With DFT (r2SCAN), we obtain for Y6MgAg5 (Immm) a bare plasma frequency ωpl of 3.59 eV, a vF,rms of 4.48 ×10⁵ m/s, a bulk resistivity × electron mean free path of 17.8 ×10⁻¹⁶ Ω m², a lowest Drude plasma frequency of 3.42 eV, a maximum Drude plasma frequency of 3.68 eV and a best-axis ρλ of 17.2 ×10⁻¹⁶ Ω m².
Calculations on LaAgAl6 (P4/mmm) with DFT (r2SCAN) yield a bare plasma frequency ωpl of 3.77 eV, a vF,rms of 6.54 ×10⁵ m/s, a bulk resistivity × electron mean free path of 24.5 ×10⁻¹⁶ Ω m², a lowest Drude plasma frequency of 3.01 eV, a maximum Drude plasma frequency of 4.11 eV and a best-axis ρλ of 21.4 ×10⁻¹⁶ Ω m².
Calculations on Ca8IrSn2 (C2/m) with DFT (r2SCAN) yield a bare plasma frequency ωpl of 1.74 eV, a vF,rms of 2.67 ×10⁵ m/s, a bulk resistivity × electron mean free path of 50.3 ×10⁻¹⁶ Ω m², a lowest Drude plasma frequency of 1.18 eV, a maximum Drude plasma frequency of 2.18 eV and a best-axis ρλ of 37.8 ×10⁻¹⁶ Ω m².
With DFT (r2SCAN), we obtain for ScPtAl4 (Cmcm) a bare plasma frequency ωpl of 4.05 eV, a vF,rms of 6.13 ×10⁵ m/s, a bulk resistivity × electron mean free path of 19.7 ×10⁻¹⁶ Ω m², a lowest Drude plasma frequency of 2.48 eV, a maximum Drude plasma frequency of 5.04 eV and a best-axis ρλ of 13.2 ×10⁻¹⁶ Ω m².
With DFT (r2SCAN), we obtain for TiPd3In2 (P4/mmm) a bare plasma frequency ωpl of 4.34 eV, a vF,rms of 6.38 ×10⁵ m/s, a bulk resistivity × electron mean free path of 17.3 ×10⁻¹⁶ Ω m², a lowest Drude plasma frequency of 2.35 eV, a maximum Drude plasma frequency of 5.04 eV and a best-axis ρλ of 12.8 ×10⁻¹⁶ Ω m².
With DFT (r2SCAN), we obtain for La2Ni15Cu2 (R-3m) a bare plasma frequency ωpl of 2.69 eV, a vF,rms of 1.85 ×10⁵ m/s, a bulk resistivity × electron mean free path of 17.9 ×10⁻¹⁶ Ω m² and a charge-current spin polarization Pj of 55 %.
With DFT (r2SCAN), we obtain for NiCoSe4 (P21/c) a bare plasma frequency ωpl of 1.81 eV, a vF,rms of 3.05 ×10⁵ m/s, a bulk resistivity × electron mean free path of 52.5 ×10⁻¹⁶ Ω m², a lowest Drude plasma frequency of 1.61 eV, a maximum Drude plasma frequency of 1.94 eV and a best-axis ρλ of 44.5 ×10⁻¹⁶ Ω m².
Calculations on NbPd2Al3 (P4/mmm) with DFT (r2SCAN) yield a bare plasma frequency ωpl of 4.97 eV, a vF,rms of 7.08 ×10⁵ m/s, a bulk resistivity × electron mean free path of 14.6 ×10⁻¹⁶ Ω m², a lowest Drude plasma frequency of 4.85 eV, a maximum Drude plasma frequency of 5.21 eV and a best-axis ρλ of 13.6 ×10⁻¹⁶ Ω m².
Calculations on Tm5Ir2 (C2/c) with DFT (r2SCAN) yield a bare plasma frequency ωpl of 1.91 eV, a vF,rms of 2.07 ×10⁵ m/s, a bulk resistivity × electron mean free path of 30.9 ×10⁻¹⁶ Ω m², a lowest Drude plasma frequency of 1.61 eV, a maximum Drude plasma frequency of 2.21 eV and a best-axis ρλ of 24.7 ×10⁻¹⁶ Ω m².
With DFT (r2SCAN), we obtain for YZrCu3 (Cmcm) a bare plasma frequency ωpl of 3.42 eV, a vF,rms of 3.40 ×10⁵ m/s, a bulk resistivity × electron mean free path of 15.7 ×10⁻¹⁶ Ω m², a lowest Drude plasma frequency of 2.34 eV, a maximum Drude plasma frequency of 4.02 eV and a best-axis ρλ of 11.2 ×10⁻¹⁶ Ω m².
Calculations on Ni8SiAs2 (C2/m) with DFT (r2SCAN) yield a bare plasma frequency ωpl of 3.42 eV, a vF,rms of 3.01 ×10⁵ m/s, a bulk resistivity × electron mean free path of 13.7 ×10⁻¹⁶ Ω m², a lowest Drude plasma frequency of 2.67 eV, a maximum Drude plasma frequency of 3.75 eV and a best-axis ρλ of 11.1 ×10⁻¹⁶ Ω m².
Calculations on Sc2TiNi2 (Immm) with DFT (r2SCAN) yield a bare plasma frequency ωpl of 3.02 eV, a vF,rms of 2.52 ×10⁵ m/s, a bulk resistivity × electron mean free path of 14.6 ×10⁻¹⁶ Ω m², a lowest Drude plasma frequency of 2.94 eV, a maximum Drude plasma frequency of 3.12 eV and a best-axis ρλ of 13.1 ×10⁻¹⁶ Ω m².
Calculations on MnNi6Rh5 (Immm) with DFT (r2SCAN) yield a bare plasma frequency ωpl of 5.14 eV, a vF,rms of 3.82 ×10⁵ m/s, a bulk resistivity × electron mean free path of 9.10 ×10⁻¹⁶ Ω m², a lowest Drude plasma frequency of 4.91 eV, a maximum Drude plasma frequency of 5.32 eV and a best-axis ρλ of 8.49 ×10⁻¹⁶ Ω m².
With DFT (r2SCAN), we obtain for Sr2MgAu3Zn4 (P-4m2) a bare plasma frequency ωpl of 5.10 eV, a vF,rms of 6.59 ×10⁵ m/s, a bulk resistivity × electron mean free path of 13.5 ×10⁻¹⁶ Ω m², a lowest Drude plasma frequency of 3.56 eV, a maximum Drude plasma frequency of 5.72 eV and a best-axis ρλ of 10.7 ×10⁻¹⁶ Ω m².
Calculations on La2NiZrS5 (Cmc2_1) with DFT (r2SCAN) yield a bare plasma frequency ωpl of 0.37 eV, a vF,rms of 1.54 ×10⁵ m/s, a bulk resistivity × electron mean free path of 611 ×10⁻¹⁶ Ω m², a lowest Drude plasma frequency of 0.29 eV, a maximum Drude plasma frequency of 0.47 eV and a best-axis ρλ of 409 ×10⁻¹⁶ Ω m².
Calculations on Y8PtCu2 (C2/m) with DFT (r2SCAN) yield a bare plasma frequency ωpl of 2.01 eV, a vF,rms of 2.30 ×10⁵ m/s, a bulk resistivity × electron mean free path of 30.2 ×10⁻¹⁶ Ω m², a lowest Drude plasma frequency of 1.83 eV, a maximum Drude plasma frequency of 2.31 eV and a best-axis ρλ of 24.3 ×10⁻¹⁶ Ω m².